First-principles data

Crystal	Space group	Case	Method	Remark	Result
Ba₂LiScO₄	P4/mmm, tetragonal	-	MACE-MPA-0 (machine-learned potential)	-	volume 17.6 Å³/atom
ordered Sc₀.₇₅Al₀.₂₅N	P4̄3m, cubic	uniaxial strain ∥ [110]: -1.5%	r2SCAN	-	density 3.380 g/cm³; mean distance to the nearest neighbour 1.997 Å; shortest distance from Sc to its first shell of neighbours 2.091 Å; longest distance from Sc to its first shell of neighbours 2.105 Å; mean transverse strain 0.497 %
La₃FePbO₈	Cmcm, orthorhombic	-	PBE+U	-	net magnetic moment 0.39 μB/atom
In₃AsSb₂	Imm2, orthorhombic	uniaxial strain ∥ [100]: +1.5%	HSE06	doubtful: the gap is so narrow that the bands may be crossed or inverted	computed smallest direct gap 0.098 eV
ordered PbZr₀.₅Ti₀.₅O₃	R3m, rhombohedral	-	PBE	-	energy relative to the Pmm2 structure 5.22 meV/atom
InCu7O4	C2/m	-2% biaxial strain in the (001) plane	r2SCAN	-	volume 14.0 Å³/atom
YIn₂N₃	P3̄m1, trigonal	-	r2SCAN	-	computed band gap 1.18 eV
ordered In₀.₂₅Ga₀.₃₇₅Al₀.₃₇₅N	Pm, monoclinic	under +1.12% shear between [001] and [010]	HSE06@PBE	-	computed smallest direct gap 2.101 eV